We ran rev-vdW-DF2 on NbW2MoS5Te3 [Pm] (-2% biaxial strain in the (001) plane) and found that its volume is 20 Å3/atom.
We ran RPBE on CoGe2 [I4/mmm] and found that its volume is 15 Å3/atom.
When In3Al3AsSb5 [Pmm2] (-1% biaxial strain in the (001) plane) is calculated with r²SCAN, the volume is 31 Å3/atom.
When Sc3AlN4 [I4/mmm] (+0.5% biaxial strain in the (001) plane) is calculated with r²SCAN, the volume is 11 Å3/atom.
When HgZnSe2 [P3m1] (-0.8% biaxial strain in the (10-10) plane) is calculated with MACE-MPA-0 (machine-learned potential), the volume is 27 Å3/atom.
We ran WC on Sc2GeSiO7 [Cm] and found that its volume is 12 Å3/atom.
When AuBi3 [Pm-3m] is calculated with GGA-PBE, the volume is 29 Å3/atom.
When PbZn4Se5 [Imm2] is calculated with LDA, the volume is 24 Å3/atom.